Calculated properties

Calculations on Zn3CuS4 (space group P-43m) with PBEsol yield a density ρ of 4.322 g/cm³, a mean distance to the closest neighbouring atom of 2.276 Å, a lattice constant a of 5.302 Å and a mean distance between the sulfur site and the 4 closest atoms of 2.296 Å.